DFT results

Formula & Space group & Method & Remark & ΔE relative to the P-6m2 ordered structure (21% unlike pairs) [meV/atom] \\
\hline
W4Mo3N7 & P3m1, no. 156 & revPBE & doubtful: it includes the strain energy of another functional's geometry & 6.485 \\